Calculated properties

Crystal; Symmetry; Functional; Result
Au5 Ga1 Pd4; C2/m; r²SCAN; "elastic constant (C44) 60.9 GPa; elastic constant (C55) 30.9 GPa; elastic constant (C66) 41.2 GPa; elastic constant (C15) 15.3 GPa; elastic constant (C25) 14.1 GPa; elastic constant (C35) -17.1 GPa"
Hf3 Pt3 Sb4; I-43d; r²SCAN; "elastic constant (C11) 227 GPa; elastic constant (C12) 100 GPa; elastic constant (C44) 48.1 GPa"
B7 Cs1 H2 O12; C2/c; r²SCAN; "elastic constant (C11) 52.4 GPa; elastic constant (C12) 49.5 GPa; elastic constant (C13) 12.4 GPa; elastic constant (C22) 69.2 GPa; elastic constant (C23) 20.0 GPa; elastic constant (C33) 63.8 GPa"
C16H10CoN12; C2/m; r2SCAN+rVV10; "elastic constant (C44) -1.1 GPa; elastic constant (C55) 10.6 GPa; elastic constant (C66) 0.5 GPa; elastic constant (C15) -9.5 GPa; elastic constant (C25) -4.9 GPa; elastic constant (C35) -1.4 GPa"